Simulation summary

SrSc2Pt3 (space group P4/mmm, #123)
functional: r2SCAN meta-GGA
plasma frequency: 5.78 eV
√⟨v_F²⟩: 6.94 ×10⁵ m/s
product of electrical resistivity ρ and carrier mean free path λ: 10.8 ×10⁻¹⁶ Ω m²
ħω_p,min: 4.67 eV
maximum Drude plasma frequency: 6.26 eV
ρλ along the most favorable axis: 9.74 ×10⁻¹⁶ Ω m²